When an O atom (bonded to 3 In and 1 Ga; 2.94 Å from the defect) at an O vacancy holding two H (charge 0; as two H on metals; the missing O was bonded to 3 In and 1 Ga; nearest metals Ga at 1.8 Å, In at 2.3 Å, In at 2.4 Å, In at 2.5 Å and In at 3.6 Å) in amorphous In-Ga-Zn oxide (In:Ga:Zn = 10:1:1) is calculated with HSE06 on r2SCAN geometries (remark: such values missed their lab check; a learned potential made the glass; includes a lasting rearrangement of the glass), the electric quadrupole coupling constant C_Q of the O-17 nucleus is -2.66 MHz.
When an O atom (bonded to 3 Ga; 2.62 Å from the defect) at interstitial H (charge -1; as H on metal; nearest metals Ga at 1.6 Å, Ga at 2.3 Å, Ga at 2.8 Å, Ga at 2.9 Å and Zn at 3.0 Å) in amorphous ternary oxide containing gallium and zinc in a mole ratio of 5 to 1 is calculated with r2SCAN meta-GGA (remark: such values missed their lab check; a learned potential made the glass; usually not the lowest form at this charge), the electric quadrupole coupling constant C_Q of the O-17 nucleus is 5.40 MHz and the quadrupolar asymmetry is 0.13.
When an O atom (bonded to 2 In and 1 Ga; 3.97 Å from the defect) at an O vacancy holding two H (charge 0; as two H on metals; the missing O was bonded to 3 In; nearest metals In at 1.9 Å, In at 2.1 Å, In at 2.3 Å, In at 3.1 Å and Ga at 3.4 Å) in amorphous In-Ga-Zn oxide (In:Ga:Zn = 2:1:1) is calculated with r2SCAN meta-GGA (remark: such values missed their lab check; a learned potential made the glass; the sign means little, as η is near 1), the electric quadrupole coupling constant C_Q of the O-17 nucleus is 3.79 MHz and the quadrupolar asymmetry is 0.90.
We ran HSE06 on r2SCAN geometries on an O atom (bonded to 4 In at 2.04 to 2.30 Å) in amorphous ternary oxide containing indium and zinc in a mole ratio of 5 to 1 (defect-free quenched configuration #6) (remark: such values missed their lab check; a learned potential made the glass) and found that its electric quadrupole coupling constant C_Q of the O-17 nucleus is 2.81 MHz.
We ran HSE06 on r2SCAN geometries on an O atom (bonded to 4 In at 2.14 to 2.33 Å) in amorphous multicomponent oxide with In, Ga and Zn cations in a mole ratio of 3:2:1 (defect-free quenched configuration #7) (remark: such values missed their lab check; a learned potential made the glass) and found that its electric quadrupole coupling constant C_Q of the O-17 nucleus is 2.18 MHz.
When an O atom (bonded to 2 In, 1 Ga and 1 Zn; 3.22 Å from the defect) at an O vacancy holding one H (charge +1; as H on metal; the missing O was bonded to 1 In and 2 Ga; nearest metals Ga at 1.6 Å, In at 2.5 Å, Ga at 2.8 Å, Ga at 2.8 Å and In at 3.2 Å) in amorphous multicomponent oxide with In, Ga and Zn cations in a mole ratio of 2:3:1 is calculated with HSE06 on r2SCAN geometries (remark: such values missed their lab check; a learned potential made the glass; includes a lasting rearrangement of the glass), the electric quadrupole coupling constant C_Q of the O-17 nucleus is 3.73 MHz.
We ran r2SCAN meta-GGA on an O atom (bonded to 2 Ga and 1 Zn; 3.11 Å from the defect) at an O vacancy (charge 0; the missing O was bonded to 2 Ga and 1 Zn; nearest metals Ga at 1.4 Å, Ga at 1.6 Å, Zn at 2.4 Å, Ga at 3.1 Å and Ga at 3.3 Å) in amorphous ternary oxide containing gallium and zinc in a mole ratio of 2 to 1 (remark: such values missed their lab check; a learned potential made the glass) and found that its electric quadrupole coupling constant C_Q of the O-17 nucleus is 4.19 MHz and its quadrupolar asymmetry is 0.11.
We ran HSE06 on r2SCAN geometries on an O atom (bonded to 2 Ga and 1 Zn at 1.83 to 2.03 Å) in amorphous In-Ga-Zn oxide (In:Ga:Zn = 1:2:1) (defect-free, quenched sample 6) (remark: such values missed their lab check; a learned potential made the glass) and found that its electric quadrupole coupling constant C_Q of the O-17 nucleus is 4.69 MHz.
We ran HSE06 on r2SCAN geometries on an O atom (bonded to 3 Ga at 1.82 to 1.94 Å) (the higher in coupling of 2 such) in am-Ga₂O₃ (defect-free quenched configuration #8) (remark: such values missed their lab check; a learned potential made the glass) and found that its electric quadrupole coupling constant C_Q of the O-17 nucleus is 6.85 MHz.
When an O atom (bonded to 2 Ga at 1.80 to 1.82 Å) in amorphous ternary oxide containing indium and gallium in a mole ratio of 1 to 5 (defect-free quenched configuration #5) is calculated with HSE06 on r2SCAN geometries (remark: such values missed their lab check; a learned potential made the glass), the electric quadrupole coupling constant C_Q of the O-17 nucleus is -5.19 MHz.
When an O atom (bonded to 2 Ga and 1 Zn; 2.78 Å from the defect) (the lower in coupling of 2 such) at interstitial H (charge +1; as a hydroxyl; nearest metals Ga at 2.3 Å, Ga at 2.4 Å, Zn at 2.5 Å, Zn at 2.9 Å and Ga at 3.1 Å) in amorphous multicomponent oxide with In, Ga and Zn cations in a mole ratio of 1:3:2 is calculated with r2SCAN meta-GGA (remark: such values missed their lab check; a learned potential made the glass; includes a lasting rearrangement of the glass), the electric quadrupole coupling constant C_Q of the O-17 nucleus is 5.78 MHz and the quadrupolar asymmetry is 0.40.
When an O atom (bonded to 2 Ga and 1 Zn; 2.85 Å from the defect) at interstitial H (charge +1; as a hydroxyl; nearest metals Zn at 2.4 Å, Ga at 2.7 Å, Zn at 2.8 Å, Ga at 2.8 Å and Zn at 2.9 Å) in low-density non-crystalline InGaZnO₄ (mass density 5.53 g/cm³) is calculated with r2SCAN meta-GGA (remark: such values missed their lab check; a learned potential made the glass), the electric quadrupole coupling constant C_Q of the O-17 nucleus is 5.73 MHz and the quadrupolar asymmetry is 0.27.
When an O atom (bonded to 3 In and 1 Zn at 2.04 to 2.26 Å) in amorphous multicomponent oxide with In, Ga and Zn cations in a mole ratio of 2:1:3 (defect-free quenched configuration #7) is calculated with r2SCAN meta-GGA (remark: such values missed their lab check; a learned potential made the glass), the electric quadrupole coupling constant C_Q of the O-17 nucleus is 3.50 MHz and the quadrupolar asymmetry is 0.76.
We ran HSE06 on r2SCAN geometries on an O atom (bonded to 4 Zn; 3.09 Å from the defect) at an O vacancy holding one H (charge -1; as H on metal; the missing O was bonded to 2 In and 2 Zn; nearest metals Zn at 1.8 Å, Zn at 2.0 Å, In at 2.3 Å, In at 2.7 Å and Zn at 3.4 Å) in amorphous ternary oxide containing indium and zinc in a mole ratio of 1 to 5 (remark: such values missed their lab check; a learned potential made the glass; it may ionize in a larger cell; metals trap two of the electrons, and in HSE06 such forms are almost never as stable as charge +1) and found that its electric quadrupole coupling constant C_Q of the O-17 nucleus is -1.55 MHz.
We ran HSE06 on r2SCAN geometries on an O atom (bonded to 2 In and 1 Ga; to 2 In and 2 Ga without the defect; 3.98 Å from the defect) at interstitial H (charge -1; as a hydroxyl; nearest metals Ga at 2.4 Å, Ga at 2.5 Å, Ga at 2.6 Å, Ga at 2.6 Å and In at 2.8 Å) in amorphous ternary oxide containing indium and gallium in a mole ratio of 1 to 2 (remark: such values missed their lab check; a learned potential made the glass; metals trap two of the electrons, and in HSE06 such forms are almost never as stable as charge +1; includes a lasting rearrangement of the glass; the sign means little, as η is near 1) and found that its electric quadrupole coupling constant C_Q of the O-17 nucleus is 3.91 MHz.
When an O atom (bonded to 3 In and 1 Zn; 3.11 Å from the defect) at an O vacancy with one H 2.2 Å away (charge -1; as H on metal; the missing O was bonded to 2 In and 1 Zn; the metals nearest to the vacant site are Zn at 1.7 Å, In at 1.7 Å, In at 1.9 Å, Zn at 3.1 Å and Zn at 3.5 Å) in amorphous ternary oxide containing indium and zinc in a mole ratio of 1 to 1 is calculated with r2SCAN meta-GGA (remark: such values missed their lab check; a learned potential made the glass; it may ionize in a larger cell; metals trap two of the electrons, and in HSE06 such forms are almost never as stable as charge +1), the electric quadrupole coupling constant C_Q of the O-17 nucleus is -2.00 MHz and the quadrupolar asymmetry is 0.69.
When an O atom (bonded to 4 In at 2.09 to 2.27 Å) in amorphous ternary oxide containing indium and zinc in a mole ratio of 2 to 1 (defect-free quenched configuration #8) is calculated with HSE06 on r2SCAN geometries (remark: such values missed their lab check; a learned potential made the glass), the electric quadrupole coupling constant C_Q of the O-17 nucleus is -1.75 MHz.
When an O atom (bonded to 2 In and 2 Zn; 3.33 Å from the defect) at interstitial H (charge -1; as H on metal; nearest metals Zn at 1.6 Å, In at 1.9 Å, In at 2.3 Å, Zn at 3.0 Å and Zn at 3.5 Å) in amorphous multicomponent oxide with In, Ga and Zn cations in a mole ratio of 3:1:1 is calculated with HSE06 on r2SCAN geometries (remark: such values missed their lab check; a learned potential made the glass; usually not the lowest form at this charge; the sign means little, as η is near 1), the electric quadrupole coupling constant C_Q of the O-17 nucleus is -2.02 MHz.
When an O atom (bonded to 4 In at 2.10 to 2.22 Å) in am-In₂O₃ (defect-free quenched configuration #5) is calculated with HSE06 on r2SCAN geometries (remark: such values missed their lab check; a learned potential made the glass), the electric quadrupole coupling constant C_Q of the O-17 nucleus is -1.25 MHz.
When an O atom (bonded to 2 In and 1 Zn; 3.60 Å from the defect) at two interstitial H from a split H2 (charge 0; as one H on metal and a hydroxyl; the metals nearest to either H are In at 1.9 Å, Zn at 2.4 Å, Zn at 2.4 Å, Zn at 2.5 Å and Zn at 2.5 Å) in amorphous multicomponent oxide with In, Ga and Zn cations in a mole ratio of 2:1:2 is calculated with r2SCAN meta-GGA (remark: such values missed their lab check; a learned potential made the glass), the electric quadrupole coupling constant C_Q of the O-17 nucleus is 4.74 MHz and the quadrupolar asymmetry is 0.30.
We ran r2SCAN meta-GGA on an O atom (bonded to 1 In, 1 Ga and 2 Zn at 1.90 to 2.24 Å) in amorphous multicomponent oxide with In, Ga and Zn cations in a mole ratio of 1:3:6 (defect-free quenched configuration #8) (remark: such values missed their lab check; a learned potential made the glass; the sign means little, as η is near 1) and found that its electric quadrupole coupling constant C_Q of the O-17 nucleus is 4.50 MHz and its quadrupolar asymmetry is 0.95.
We ran r2SCAN meta-GGA on an O atom (bonded to 1 Ga and 3 Zn; 3.44 Å from the defect) at interstitial H (charge -1; as a hydroxyl; nearest metals Zn at 2.5 Å, Ga at 2.6 Å, Ga at 2.6 Å, Zn at 2.7 Å and Zn at 2.9 Å) in amorphous ternary oxide containing gallium and zinc in a mole ratio of 1 to 1 (remark: such values missed their lab check; a learned potential made the glass; metals trap two of the electrons) and found that its electric quadrupole coupling constant C_Q of the O-17 nucleus is -2.76 MHz and its quadrupolar asymmetry is 0.83.
When an O atom (bonded to 1 In and 2 Ga at 1.81 to 2.21 Å) in amorphous ternary oxide containing indium and gallium in a mole ratio of 1 to 1 (defect-free quenched configuration #8) is calculated with r2SCAN meta-GGA (remark: such values missed their lab check; a learned potential made the glass), the electric quadrupole coupling constant C_Q of the O-17 nucleus is 5.83 MHz and the quadrupolar asymmetry is 0.26.
When an O atom (bonded to 1 Ga and 2 Zn at 1.82 to 2.10 Å) in amorphous In-Ga-Zn oxide (In:Ga:Zn = 5:1:3) (defect-free, quenched sample 5) is calculated with r2SCAN meta-GGA (remark: such values missed their lab check; a learned potential made the glass), the electric quadrupole coupling constant C_Q of the O-17 nucleus is 2.26 MHz and the quadrupolar asymmetry is 0.61.